Th2Ru (I4/mcm)
functional: DFT-PBEsol
net magnetic moment: 0.00 μB per atom

Y5Ga3 (No. 193)
functional: DFT (r2SCAN)
net magnetic moment: 0.11 μB per atom